First-principles data

| formula | space group | system | theory | remark | surface energy [J/m2] |
|---|---|---|---|---|---|
| Ba8Ca | I4/mmm | (100) surface, 19.1 Å film | PET-MAD-S 1.6 (machine-learned potential) | - | 0.35 |
| Pd₄Mn(110) surface | I4/m, no. 87 | film thickness 8.6 Å | r2SCAN | not the ground state | 1.87 |
| FeNaP(101) surface | P4/nmm, no. 129 | film thickness 13.1 Å | PET-OMat-S (machine-learned potential) | - | 1.05 |
| CrRh8 | I4/mmm | (110) surface, 11.3 Å film | HSE06 | doubtful: it includes the strain energy of another functional's geometry | 2.54 |
| Sn2Ge3Se4Te | Cm | (010) surface, 6.1 Å film | HSE06 | - | 0.29 |
| Ag₆Pd₇(101̄1) surface | R3̄m, no. 166 | film thickness 8.8 Å | HSE12s | doubtful: it includes the strain energy of another functional's geometry | 0.98 |
| Ga₃FeLa₃Ge₂(101̄0) surface | P6̄2m, no. 189 | film thickness 12.3 Å | N12 | doubtful: it includes the strain energy of another functional's geometry | 0.93 |
| SnNbTa(100) surface | I4mm, no. 107 | film thickness 12.3 Å | r2SCAN | - | 2.22 |
| WNiP₂(101̄0) surface | P6₃/mmc, no. 194 | film thickness 5.7 Å | LDA | doubtful: it includes the strain energy of another functional's geometry | 2.23 |
| In₅P₃As₂(112̄0) surface | R3̄m, no. 166 | film thickness 7.8 Å | BEEF-vdW | doubtful: it includes the strain energy of another functional's geometry | 0.52 |
| InRuSc(101̄0) surface | P6̄2m, no. 189 | film thickness 17.5 Å | MS1 | doubtful: it includes the strain energy of another functional's geometry | 1.52 |
| AlMg₂NaS₄(100) surface | I4̄2m, no. 121 | film thickness 15.0 Å | HSE06 | - | 0.76 |
| W5Mo3 | P4/mmm | (110) surface, 4.4 Å film | EAM (force field) | - | 2.40 |
| ZnCu₃(111) surface | Pm3̄m, no. 221 | film thickness 6.3 Å | r2SCAN | - | 1.37 |
| Cu₃Pt₄(100) surface | I4/mmm, no. 139 | film thickness 6.8 Å | PBEsol | - | 2.06 |
| PtHf₂Si₂(100) surface | P4/mbm, no. 127 | film thickness 9.5 Å | r²SCAN+SOC | doubtful: it includes the strain energy of another functional's geometry | 1.99 |
| GaFeV₂(110) surface | Ama2, no. 40 | film thickness 3.7 Å | PBEsol | - | 2.42 |
| CuAg₄(101̄1) surface | R3̄m, no. 166 | film thickness 9.8 Å | HSE12s | doubtful: it includes the strain energy of another functional's geometry | 0.90 |
| HgIn₄Te₃(010) surface | P2/c, no. 13 | film thickness 8.7 Å | HSE06 | doubtful: it includes the strain energy of another functional's geometry | 0.25 |
| In2GaAsSb2 | I-4m2 | (100) surface, 6.6 Å film | mBEEF | doubtful: it includes the strain energy of another functional's geometry | 0.51 |
| Al₄PtRu₃(112̄0) surface | R3̄m, no. 166 | film thickness 8.4 Å | PBEsol | - | 2.49 |
| Ru2AgCu3 | Amm2 | (010) surface, 7.5 Å film | PBEsol | - | 1.76 |
| WTaO₄(100) surface | Pmn2₁, no. 31 | film thickness 4.1 Å | HSE06 | doubtful: it includes the strain energy of another functional's geometry | 1.69 |
| GaAl2C | P63/mmc | (10-10) surface, 5.3 Å film | LDA | doubtful: it includes the strain energy of another functional's geometry | 1.48 |
| InAu₄Sc₅(101) surface | P4/mmm, no. 123 | film thickness 9.9 Å | LDA | doubtful: it includes the strain energy of another functional's geometry | 1.73 |
| SrBa(110) surface | I4₁/amd, no. 141 | film thickness 10.1 Å | WC | - | 0.59 |
| CuBaSe₂(001) surface | P4/nmm, no. 129 | film thickness 9.4 Å | r2SCAN | - | 0.29 |
| MnSc₂Mg₂S₆(110) surface | C2/m, no. 12 | film thickness 5.2 Å | HSE06 | - | 0.82 |
| MgHN(110) surface | Ama2, no. 40 | film thickness 7.0 Å | PBEsol | - | 1.05 |
| CdPb₃SSe₃(010) surface | Cm, no. 8 | film thickness 4.2 Å | r2SCAN | - | 0.20 |
| Ti₂GeO₆(001) surface | C2/c, no. 15 | film thickness 10.1 Å | SG4 | doubtful: it includes the strain energy of another functional's geometry | 1.10 |
| SrMgLaIn | P4mm | (110) surface, 11.1 Å film | HSE06 | doubtful: it includes the strain energy of another functional's geometry | 0.65 |